Within CAM-B3LYP, selenium at the tellurium position (SeTe) (site 7 of 7) in MgHg6Te7 [Cm] (1/21 substitution) is found to have a theoretical largest energy gap near the Fermi level of 2.264 eV and a theoretical gap between the highest occupied and lowest unoccupied levels of 2.264 eV.